When YAgP (P-6m2) is calculated with HISS, the calculated band gap is 0.00 eV.
We ran optPBE-vdW on MnGa2 (P6/mmm) and found that its calculated band gap is 0.00 eV.
When ordered Na2Se0.25S0.75 (No. 221) is calculated with r2SCAN meta-GGA, the calculated band gap is 2.99 eV.
We ran HSE06 hybrid DFT on Ti2ScN (No. 65) and found that its calculated band gap is 0.00 eV.